Simulation summary

formula	symmetry	system	method	remark	substitution energy [eV]
α-HgS	-	molybdenum at the mercury position, 1 in 12	rVV10	doubtful	0.90
rhombohedral MgCN2	R-3m	germanium at the nitrogen position, 1 in 32	SevenNet-l3i5 (machine-learned potential)	-	4.64
HfTiCu3	P4/nmm	Zr substituting for Hf, 1 in 8	DFT-PBEsol	-	0.03
monoclinic Ni2Au2In	C2/c	lead at the indium position, 1 in 6	DFT (r2SCAN)	-	0.93
tetragonal CaYSn2	P4/mmm	germanium at the tin position, 1 in 16	PET-OMat-S (machine-learned potential)	-	0.25
orthorhombic LuSBr	Pmmn	chlorine at the sulfur position, 1 in 8	r2SCAN+D3(BJ)	-	1.21
tetragonal NiIn6	P4/mmm	cadmium at the indium position (site 3 of 3), 1 in 24	BEEF-vdW	doubtful: it includes the strain energy of another functional's geometry	0.01
tetragonal HfCrN	P4/nmm	manganese at the chromium position, 1 in 8	DFT (r2SCAN)	doubtful: the cells may be in different spin or electronic states, so their differences needn't come from the stated change	-1.61
tetragonal Ti3Mo2Ni	P4/mmm	hafnium at the molybdenum position, 1 in 8	hybrid DFT (HSE06)	doubtful: it includes the strain energy of another functional's geometry	0.51
AgSO4	P-1	P substituting for S, 1 in 6	hybrid DFT (HSE06)	doubtful: it includes the strain energy of another functional's geometry	-1.78
tetragonal ScPd5Te	P4/mmm	sulfur at the tellurium position, 1 in 4	r2SCAN+rVV10+SOC	doubtful: it includes the strain energy of another functional's geometry	0.14
tetragonal CeMo2CSi2	P4/mmm	gallium at the silicon position, 1 in 8	DFT-PBEsol	-	0.48
hexagonal HfZrN2	P-6m2	lead at the hafnium position, 1 in 9	SevenNet-l3i5 (machine-learned potential)	-	6.94
monoclinic CaY2ZrAs4	P2/m	sodium at the calcium position, 1 in 4	DFT (r2SCAN)	-	2.56
fergusonite GdTaO4	C2/c	sulfur at the oxygen position (4-fold site), 1 in 16	SevenNet-l3i5 (machine-learned potential)	-	4.08
Li2CuO2	C2/m	Se substituting for O, 1 in 12	r2SCAN+D4	doubtful: it includes the strain energy of another functional's geometry	3.86
rhombohedral Y3In4	R-3	cadmium at the indium position (8-fold site), 1 in 16	DFT (r2SCAN)	-	0.38
monoclinic Nb2S	C2/m	chlorine at the sulfur position (site 1 of 2), 1 in 12	r2SCAN+SOC	doubtful: it includes the strain energy of another functional's geometry	1.61
orthorhombic CaSiN2	Pna21	arsenic at the nitrogen position (site 2 of 2), 1 in 16	DFT (LDA)	doubtful: it includes the strain energy of another functional's geometry	3.64
trigonal Sc9Ga3O2	P-3m1	lead at the gallium position (site 2 of 2), 1 in 6	hybrid DFT (HSE06)	-	0.48
triclinic Hf2VTe6	P-1	iron at the vanadium position, 1 in 4	PET-OMat-S (machine-learned potential)	doubtful: it includes the strain energy of another functional's geometry	1.05
tetragonal MgCdHg2Se4	I-42m	silver at the cadmium position, 1 in 4	PET-MAD-S 1.6 (machine-learned potential)	-	1.65
Mo2SSe2Te	-	chlorine at the sulfur position in a sheet, 1 in 6	DFT (r2SCAN)	doubtful	1.20
NiAl2	I4/mmm	Zn substituting for Al (10-fold site), 1 in 20	DFT-PBEsol	-	0.85
tetragonal Hf3Ge2	P4/mbm	iron at the germanium position, 1 in 12	SOGGA11	doubtful: it includes the strain energy of another functional's geometry	1.76
trigonal SnSb4Te7	P-3m1	lead at the antimony position (site 1 of 2), 1 in 12	rMS-RPBEl	doubtful: it includes the strain energy of another functional's geometry	-0.32
hexagonal LuAuSi	P-6m2	gallium at the silicon position, 1 in 8	hybrid DFT (HSE06)	-	-0.26
HfSbS4	-	phosphorus at the sulfur position (next to 2 Hf and 1 Sb) in a sheet, 1 in 24	hybrid DFT (HSE06)	-	2.09
tetragonal RuRhNi2Al4	P4/mmm	silver at the ruthenium position, 1 in 4	WC	doubtful: it includes the strain energy of another functional's geometry	1.63
tetragonal Hf2Cu2Ga	P4/mbm	germanium at the gallium position, 1 in 6	DFT (r2SCAN)	-	-0.10
rhombohedral HgGe2S2	R-3m	selenium at the sulfur position, 1 in 14	hybrid DFT (HSE06)	doubtful: it includes the strain energy of another functional's geometry	-0.03
Fe3AuO	Cmcm	B substituting for O, 1 in 6	DFT (r2SCAN)	-	2.79